{"compound": "lithium chloride", "space_group": "P6₃mc", "method": "DFT (PBE)", "lowest optical phonon frequency at Γ (imaginary shown as negative) [1/cm]": 73.44}
{"compound": "LaAlSi", "space_group": "I4₁md", "method": "PBE+D3", "lowest optical phonon frequency at Γ (imaginary shown as negative) [1/cm]": 107.9}
{"compound": "beta-InSe", "space_group": "P63/mmc", "method": "PBE+D3(BJ)", "lowest optical phonon frequency at Γ (imaginary shown as negative) [1/cm]": 10.55}
{"compound": "Ti2IrCu", "space_group": "P21/m", "method": "PET-OMat-S (machine-learned potential)", "lowest optical phonon frequency at Γ (imaginary shown as negative) [1/cm]": 71.42}
{"compound": "stannic oxide", "space_group": "I4₁/amd", "system": "at the lattice parameters of TiO₂", "method": "DFT (PBE)", "lowest optical phonon frequency at Γ (imaginary shown as negative) [1/cm]": 94.84}
{"compound": "YHfZr₃AlN₂", "space_group": "P3m1", "method": "SevenNet-0 (machine-learned potential)", "lowest optical phonon frequency at Γ (imaginary shown as negative) [1/cm]": 40.95}
{"compound": "rutile (titania)", "method": "DFT-LDA", "lowest optical phonon frequency at Γ (imaginary shown as negative) [1/cm]": 110.3, "mean high-frequency relative permittivity": 8.027, "directionally averaged long-wavelength refractive index": 2.833, "experiment": "electronic permittivity = 7.37 (rutile, weighted mean over directions), refractive index = 2.76 (rutile, powder)"}
{"compound": "MgZnSe₂", "space_group": "P3m1", "method": "DFT (PBE)", "lowest optical phonon frequency at Γ (imaginary shown as negative) [1/cm]": 53.59}
{"compound": "W₂MoSi₆", "space_group": "C222", "method": "r2SCAN meta-GGA", "lowest optical phonon frequency at Γ (imaginary shown as negative) [1/cm]": 162.1}
{"compound": "stannite-type CZTSe", "method": "r2SCAN meta-GGA", "lowest optical phonon frequency at Γ (imaginary shown as negative) [1/cm]": 59.15}
{"compound": "beta-quartz silicon dioxide", "system": "+2.4% equibiaxial strain in (0001), other strain components zero", "method": "DFT (PBE)", "lowest optical phonon frequency at Γ (imaginary shown as negative) [1/cm]": 94.59, "mean high-frequency relative permittivity": 2.350, "experiment": "unstrained SiO2 (amorphous): electronic permittivity = 2.15 (high-frequency dielectric constant)"}
{"compound": "nickel disilicide", "space_group": "Fm-3m", "system": "biaxially strained by -1.5% in the (001) plane", "method": "DFT (PBE)", "lowest optical phonon frequency at Γ (imaginary shown as negative) [1/cm]": 296.2}